DFT results

r2SCAN meta-GGA run on orthorhombic K₃EuSi₃O₈(OH)₂ in #62 finished: bulk modulus = 50 GPa
r2SCAN meta-GGA run on BaTaF7 in P21/m finished: bulk modulus = 46 GPa
r2SCAN meta-GGA run on orthorhombic CaPtZn₂ in #63 finished: bulk modulus = 58 GPa
r2SCAN meta-GGA run on orthorhombic V₃Mn₂Al₃ in #71 finished: bulk modulus = 109 GPa
r2SCAN meta-GGA run on Zr3Ru2Pt in P4/mmm finished: bulk modulus = 186 GPa
r2SCAN meta-GGA run on tetragonal Nb₄SiB in #124 finished: bulk modulus = 213 GPa
r2SCAN meta-GGA run on monoclinic AuTeO₄ in #12 finished: bulk modulus = 110 GPa
r2SCAN meta-GGA run on Ni3Ge in P63/mmc finished: bulk modulus = 215 GPa